[rev-vdW-DF2 on r²SCAN+rVV10 geometries] amorphous SiOCN containing 11 atomic percent hydrogen (modeled as Si40O40N18C10H14), reaction Si-N + H2 → Si-H + H-N of one molecule with one Si-N bond, attack on one representative Si center with 1 O, 2 N and 1 C neighbors, breaking its 1.77 Å bond to the N that bridges 3 Si at 107° and 122° to that bond (remark: not checked against measurements; the glass is a bond-switching model): E(pre-reaction complex) − E(empty glass) − E(free molecule) = 1.36 eV
[r²SCAN+rVV10] hydrogenated amorphous silicon nitride (SiN:H) with 20% H (modelled as Si44N62H26), reaction Si-H + HBr → Si-Br + H2 of one molecule with one Si-H bond, at one 1.48 Å bond picked for a low transition state, with the attacked Si bonded to H at 1.48, N at 1.74, N at 1.75 and N at 1.78 Å, and the leaving H to 1 Si (remark: not checked against measurements; the glass is a bond-switching model): E(pre-reaction complex) − E(empty glass) − E(free molecule) = -0.72 eV
[PBE0-D3(BJ) on r²SCAN+rVV10 geometries] amorphous Al2SiO5, reaction Al-O + HF → Al-F + H-O of one molecule with one Al-O bond, at one 1.72 Å bond picked for a low transition state, with the attacked Al bonded to 4 O, and the leaving O to 1 Si and 1 Al at an angle of 121° to the bond (remark: not checked against measurements; a learned potential made the glass; the search is unsure in glasses with a metal): E(pre-reaction complex) − E(empty glass) − E(free molecule) = -0.45 eV
[r²SCAN+rVV10] amorphous hydrogenated silicon carbide (a-SiC:H) containing 42 at.% hydrogen (Si40C44H60 model), reaction Si-Si + HCl → Si-Cl + H-Si of one molecule with one Si-Si bond, at one 2.4 Å Si–Si bond selected for a low-lying TS, attacked centre linked to 3 C and 1 Si, leaving centre to 3 C and 1 Si with its back bonds at 96°, 101° and 118° to that bond (remark: not checked against measurements; the glass is a bond-switching model): E(pre-reaction complex) − E(empty glass) − E(free molecule) = -0.31 eV
[rev-vdW-DF2 on r²SCAN+rVV10 geometries] porous organosilicate glass (SiCOH) with two methyl groups to three Si (modelled as Si27C18O45H54), reaction Si-CH3 + NH3 → Si-NH2 + CH4 of one molecule with one Si-CH3 bond, at one 1.83 Å bond picked as typical, with the attacked Si bonded to 3 O and 1 C, and the leaving C to 3 H and 1 Si at angles of 110°, 110° and 112° to the bond (remark: not checked against measurements; the glass is a bond-switching model): E(pre-reaction complex) − E(empty glass) − E(free molecule) = -0.31 eV
[r²SCAN+rVV10] hydrogenated amorphous silicon carbon nitride (SiCN:H) with 39 at.% H (model composition Si36N22C28H54), reaction Si-CH3 + NH3 → Si-NH2 + CH4 of one molecule with one Si-CH3 bond, single site chosen for a low-energy product: bond length 1.85 Å, Si under attack with 2 N and 2 C neighbors, departing C with 3 H and 1 Si neighbors and angles to the bond of 108°, 110° and 114° (remark: not checked against measurements; the glass is a bond-switching model): E(pre-reaction complex) − E(empty glass) − E(free molecule) = -0.33 eV
[r²SCAN on r²SCAN+rVV10 geometries] FSG dielectric (SiOF) with [F] = 7 at.% (Si36F8O68), reaction Si-F + NH3 → Si-NH2 + HF of one molecule with one Si-F bond, for one reaction site picked to give a low-energy product, where F bonded to 1 Si is displaced from Si bonded to 1 F and 3 O, breaking a 1.58 Å bond (remark: not checked against measurements; the glass is a bond-switching model): E(pre-reaction complex) − E(empty glass) − E(free molecule) = -0.10 eV
[rev-vdW-DF2 on r²SCAN+rVV10 geometries] Si28B6P4O75 model of BPSG with three B and two P for every 14 Si, reaction B-O + HF → B-F + H-O of one molecule with one B-O bond, at one 1.37 Å bond chosen for a low-energy saddle point, where the B under attack has 3 O neighbours and the leaving O has 1 B and 1 Si, its other bond lying at 127° to this one (remark: not checked against measurements; the glass is a bond-switching model): E(pre-reaction complex) − E(empty glass) − E(free molecule) = -0.39 eV
[PBE0-D3(BJ) on r²SCAN+rVV10 geometries] a-SiO2 after densification, reaction Si-O + HF → Si-F + H-O of one molecule with one Si-O bond, attack on Si bonded to 4 O, cleaving one typical 1.63 Å bond to O that bridges 2 Si at 148° (remark: not checked against measurements; the glass is a bond-switching model): E(pre-reaction complex) − E(empty glass) − E(free molecule) = 0.82 eV
[PBE0-D3(BJ) on r²SCAN+rVV10 geometries] CH2-bridged OSG (SiCOH) with CH2 at 25% of the bridging sites (modeled as Si32C16O48H32), reaction Si-O + HBr → Si-Br + H-O of one molecule with one Si-O bond, attack on Si bonded to 4 O, cleaving one typical 1.62 Å bond to O that bridges 2 Si at 144° (remark: not checked against measurements; the glass is a bond-switching model): E(pre-reaction complex) − E(empty glass) − E(free molecule) = 0.23 eV
[PBE0-D3(BJ) on r²SCAN+rVV10 geometries] amorphous SiBCN containing 8 atomic percent hydrogen (modeled as Si28B24N54C8H10), reaction B-C + HF → B-F + H-C of one molecule with one B-C bond, single site selected for low E_TS, d(B–C) = 1.55 Å, attacked B bonded to 2 N + 1 C, leaving C to 3 B + 1 Si at θ = 93°, 99°, 105° from this bond (remark: not checked against measurements; the glass is a bond-switching model; this glass's gap and easiest reactions may be those of defects): E(pre-reaction complex) − E(empty glass) − E(free molecule) = -0.75 eV
[PBE0-D3(BJ) on r²SCAN+rVV10 geometries] Si-rich a-SiN:H with 13 at.% H (Si52N56H16 model), reaction Si-Si + H2O → Si-OH + H-Si of one molecule with one Si-Si bond, at one 2.6 Å Si–Si bond selected for a low-lying TS, attacked centre linked to 2 N and 2 Si, leaving centre to 1 N and 3 Si with its back bonds at 109°, 112° and 126° to that bond (remark: not checked against measurements; the glass is a bond-switching model): E(pre-reaction complex) − E(empty glass) − E(free molecule) = -0.70 eV